When Al2Au2Sr (space group I4/mmm) is calculated with OFR2, the average DOS within approximately ±0.2 eV of the Fermi level is 0.494 states/eV per atom. We ran DFT-PBEsol on a neutral Cr monovacancy (V_Cr) in Cr2N5W3 (space group P-6m2) (40-atom supercell, elemental reference states) and found that its formation energy E_f is 0.88 eV. When a neutral O monovacancy (V_O) (next to 1 Ge and 2 Hf) in GeHf2O8Ti (space group P2/m) (periodic cell with 24 atoms) is calculated with M06-SX, the computed largest spacing between adjacent energy levels near the Fermi level is 2.647 eV and the computed gap between the highest occupied and lowest unoccupied levels is 2.647 eV. We ran DFT-HSE06 on Ag5P2Se8Sn (space group P1) (pair in the close arrangement) and found that its computed largest spacing between adjacent energy levels near the Fermi level is 1.239 eV and its computed gap between the highest occupied and lowest unoccupied levels is 1.239 eV. When BiGaGe2 (space group I-42d) is calculated with DFT-HSE06, the computed band-gap energy is 0.00 eV. We ran DFT-PBEsol on a Sb substitutional on Sn (Sb_Sn) in Ba2Ga3Sn (space group Pmm2) (1 out of 4) and found that its average DOS within approximately ±0.4 eV of the Fermi level is 0.499 states/eV per atom. When a Fe substitutional on Ni (Fe_Ni) (4-fold site) in Ca2Ni3RhSb4 (space group C222) (1 out of 9) is calculated with MACE-MPA-0 (machine-learned potential), the energy of substitution is 0.59 eV. When the CoO6Pt2 (10-11) surface (space group P-31m) (12.0-Å-thick slab) is calculated with DFT-HSE06, the maximum site-projected spin moment is 3.101 μ_B.